clean Cu(111) surface, reaction Hf(OiPr)4 → Hf(OiPr)3* + OiPr* (Hf(OiPr)4 = tetraisopropoxohafnium) at a full inhibitor layer of butanethiol (bound by BuSH → C4H9S* + ½ H2; 6.1 per nm²), 1.48 nm² surface unit cell by r2SCAN+rVV10 (remark: not checked against measurements; a structure isn't fully relaxed; a surface atom is drawn up, over an unknown barrier; from a constrained structure, not a true saddle; its electronic state is in doubt) => TS energy relative to separated reactants 3.94 eV, ΔE‡ (from the adsorbed state) 4.63 eV, change in transition-state energy on inhibition, inhibited minus uninhibited, most favourable site on each surface 5.39 eV
amorphous SiO<sub>2</sub> with 4.1 OH/nm², reaction O-H* + Ru(EtCp)2 → O-Ru(EtCp)* + EtCpH (Ru(EtCp)2 = bis(ethylcyclopentadienyl)ruthenium) at a full inhibitor layer of pivalic acid (bound by tBuCOOH + OH* → C5H9O2* + H2O; 2.8 per nm²), 1.45 nm² surface unit cell by rev-vdW-DF2//r2SCAN+rVV10 (remark: not checked against measurements; one patch of a glass that a learned potential made; the slab has a lower form) => TS energy relative to separated reactants 2.77 eV, ΔE‡ (from the adsorbed state) 3.34 eV, ΔE<sub>r</sub> for forming the adsorbed products from the non-interacting reactants 2.05 eV, reaction energy from the separated reactants to the separated products 2.02 eV
a-Si<sub>3</sub>N<sub>4</sub> with 4.3 NH<sub>2</sub>/nm² and 4.3 NH/nm², reaction N-H* + HfCp(NMe2)3 → N-Hf(C5H5)(NMe2)2* + HNMe2 (HfCp(NMe2)3 = (cyclopentadienyl)tris(dimethylamido)hafnium) at a full inhibitor layer of hexafluoroacetylacetone (enol) (bound by Hhfac + NH2* → C5HO2F6* + NH3; 1.7 per nm²), less one molecule per cell,, 1.16 nm² surface unit cell by optB88-vdW//r2SCAN+rVV10 (remark: not checked against measurements; its edge-sharing tetrahedra may be unusually reactive; one patch of a glass that a learned potential made; the slab has a lower form) => TS energy relative to separated reactants -0.65 eV, ΔE‡ (from the adsorbed state) 0.74 eV, change in transition-state energy on inhibition, inhibited minus uninhibited, most favourable site on each surface -0.04 eV, ΔE<sub>r</sub> for forming the adsorbed products from the non-interacting reactants -1.23 eV, reaction energy from the separated reactants to the separated products -0.82 eV
bare (100) face of TiN, reaction MoO2Cl2 → MoO2Cl* + Cl* at a full inhibitor layer of benzenethiol (bound by PhSH → C6H5S* + ½ H2; 2.8 per nm²), 1.78 nm² surface unit cell by rev-vdW-DF2//r2SCAN+rVV10 (remark: not checked against measurements; from a constrained structure, not a true saddle; the inhibitors move aside, over an unknown barrier) => TS energy relative to separated reactants -2.06 eV, change in transition-state energy on inhibition, inhibited minus uninhibited, most favourable site on each surface 1.19 eV